compound; symmetry; system; method; result
La1 N2 Nb1; R-3m; neutral missing nitrogen atom, N-rich; DFT (r2SCAN); defect formation energy 3.19 eV
Zn2GeSe4; I-42m; -; r²SCAN+rVV10; static permittivity that screens a point charge 9.5